Computed values

RhSn2 [Cmce], r2SCAN-relaxed structure, b < c < a
functional: PBEsol
ballistic conductance per unit area across the (001) plane: 0.417 ×10¹⁵ S/m²
ballistic conductance per unit area across the (100) plane: 0.165 ×10¹⁵ S/m²
ballistic conductance per unit area across the (010) plane: 0.414 ×10¹⁵ S/m²
ballistic conductance per unit area across the (110) plane: 0.378 ×10¹⁵ S/m²
ballistic conductance per unit area across the (101) plane: 0.380 ×10¹⁵ S/m²
ballistic conductance per unit area across the (011) plane: 0.391 ×10¹⁵ S/m²